DFT results

an O vacancy with added S near the interface of amorphous Al2O3 on amorphous InGaZnO4, 0.7 Å into the amorphous InGaZnO4 from interface 2 by HSE (remark: one site in one model; a metastable level; a nearby site is lower; a lower state of another sort isn't counted; includes a wider rearrangement of the stack; an unsure charge correction; this method missed its lab check) => (+3/+2) charge transition level above the VBM of amorphous InGaZnO$_4$ 1.31 eV
amorphous In-Ga oxide (In:Ga = 3:1), O atom (bonded to 4 In; to 3 In without the defect; 3.30 Å from the defect) at interstitial H (charge +1; as a hydroxyl; nearest metals In at 2.7 Å, In at 2.8 Å, In at 2.8 Å, Ga at 3.0 Å and In at 3.2 Å) by r²SCAN (remark: not checked against measurements; a learned potential made the glass; includes a lasting rearrangement of the glass; without the cell's charged background, about 0.2 eV higher per unit of positive charge; with the core hole its sign may differ) => O 1s binding energy shift without final-state effects, relative to the O average in the defect-free film -0.44 eV, O 1s binding energy shift in the initial-state approximation, relative to the same atom without the defect -0.02 eV
InGaZnO4 (P2/m), Mg on Zn's site next to interstitial F, Ga and Zn ordered in rows, charge 0, spin 1/2, about C1 symmetry, nucleus: Ga with 5 O at 1.88 to 2.12 Å, 3.55 Å from the atom with the most spin by HSE (remark: a lower, rearranged state exists; the isotropic part lacks core polarization) => A$_{iso}$(⁶⁹Ga) -35.3 MHz, Ga-69 dipolar hyperfine constant A$_{dip}$ (A∥ = A$_{iso}$ + 2A_dip) 2.75 MHz
In-Ga-Zn oxide (amorphous, 2:1:1 metal atomic ratio), O atom (bonded to 3 In and 1 Zn; 3.75 Å from the defect) at an O vacancy (charge +2; the missing O was bonded to 2 In, 1 Ga and 1 Zn; nearest metals Zn at 2.2 Å, Ga at 2.4 Å, In at 2.4 Å, In at 2.6 Å and Zn at 3.5 Å) by r²SCAN (remark: not checked against measurements; a learned potential made the glass; without the cell's charged background, about 0.2 eV higher per unit of positive charge; with the core hole its sign may differ) => O 1s binding energy shift without final-state effects, relative to the O average in the defect-free film 0.66 eV, O 1s binding energy shift in the initial-state approximation, relative to the same atom without the defect 0.16 eV